Q: What does r²SCAN give for CsCN (cesium cyanide) (space group Pmmn, #59)?
A: The cell volume per atom is 31.5 Å³/atom.

Q: What does OFR2 give for Ta3Cr2 (space group R-3m, #166)?
A: The cell volume per atom is 15.1 Å³/atom.